Computed values

the Br1 H1 K2 S1 (010) surface in P21/m (7.2 Å slab) was studied in r2SCAN, where its valence band maximum below the vacuum level equals 4.95 eV. Within GAM, the Br1 Ca1 I2 Rb1 (010) surface in P21/m (6.9 Å slab) is found to have a valence band maximum below the vacuum level of 5.76 eV. Within PBEsol, the C1 Rb1 (010) surface in Pnma (4.7 Å slab) is found to have a valence band maximum below the vacuum level of 2.82 eV. A 2D sheet of S1 Se3 Zr2 in Pmn21 (1-layer-thick film) was studied in r2SCAN+rVV10, where its valence band maximum below the vacuum level equals 6.08 eV. Within HSE06, the cubic elpasolite Cs2KInCl6 (110) surface (11.5 Å slab) is found to have a valence band maximum below the vacuum level of 7.57 eV. A thin film exposing the (100) face of Cd1 Ge1 K2 Se4 (approximately 8 Å thick, indexed in the ordered unit cell, with Te on the outermost Se sites) was studied in HISS+SOC, where its valence band maximum below the vacuum level equals 5.82 eV. Within sX-LDA, the In1 Sb2 Se1 (010) surface in P-1 (20.9 Å slab) is found to have a valence band maximum below the vacuum level of 5.23 eV. The (100) surface of KNa2VSe4 in I-42m (7.5 Å film) was studied in HSE06, where its valence band maximum below the vacuum level equals 6.13 eV.